ZnSnSbBi (R3m); PBEsol+SOC; electronic density of states near the Fermi level (within about 0.2 eV) 0.200 states/eV per atom; average electron speed at the Fermi level 4.977 10⁵ m/s
Pb3SnC2Ge2 (Pmm2), under biaxial strain of +0.8% in the (001) plane; r2SCAN+SOC; V/N 24.3 Å³ per atom